Computed values

1. Ga8Te5S3 (P3m1), Sb substituting for S (site 2 of 3), 1 in 9: PET-OMat-S+D3(BJ) (machine-learned potential) substitution energy 1.42 eV
2. YCuTe2 (P2/m), As substitutional on Te (next to 2 Cu), 1 in every 16 substituted: SOGGA substitution energy 0.64 eV
3. L12 TiIr3 (Pm-3m), W substituting for Ir, 1 in 24: BLYP (remark: doubtful: it includes the strain energy of another functional's geometry) substitution energy 0.74 eV
4. BaSbAs2 (C2/m), Pb substitutional on Sb, 1 in every 8 substituted: LDA (remark: doubtful: it includes the strain energy of another functional's geometry) substitution energy 0.12 eV
5. HfSe3 (P21/m), Ce substitutional on Hf, 1 in every 8 substituted: rVV10 substitution energy -0.94 eV
6. VIr3 (Pm-3m), Ru substituting for Ir, 1 in 24: r²SCAN substitution energy 0.37 eV
7. SnGe5Te6 (Pm), Al substitutional on Ge (site 3 of 3), 1 in every 10 substituted: PBEsol substitution energy -0.05 eV
8. ordered LaIn0.5Ga0.5 (P4/mmm), Cu substitutional on Ga, 1 in every 8 substituted: HSE06 substitution energy 0.98 eV
9. MgTiTa (P4/nmm), Mo substitutional on Ta, 1 in every 8 substituted: PBEsol substitution energy -0.33 eV
10. Pb8S3Se3Te2 (Pm), Al substituting for Pb (site 1 of 8), 1 in 16: PBEsol substitution energy 0.21 eV
11. Nb2V3Al (R-3m), W substituting for V, 1 in 12: PET-OMAD-S (machine-learned potential) substitution energy 0.05 eV
12. tetragonal scheelite BiVO4, Zr substitutional on vanadium, 1 in every 4 substituted: HSE06 (remark: doubtful: it includes the strain energy of another functional's geometry) substitution energy -0.23 eV
13. ScVAu4 (P4/mmm), Ag substitutional on Au (next to 5 Au, 4 Sc and 1 V), 1 in every 16 substituted: PET-OMat-S (machine-learned potential) substitution energy 0.66 eV
14. BaRhSbO6 (P312), Pt substitutional on Rh, 1 in every 6 substituted: PET-OMat-S (machine-learned potential) substitution energy 0.49 eV
15. Ti5Sn3 (P63/mcm), K substitutional on Ti (15-fold site), 1 in every 20 substituted: SevenNet-0 (machine-learned potential) substitution energy 2.23 eV
16. Nb2V3Fe (R-3m), Co substitutional on Fe, 1 in every 4 substituted: HSE06 (remark: doubtful: it includes the strain energy of another functional's geometry) substitution energy -0.39 eV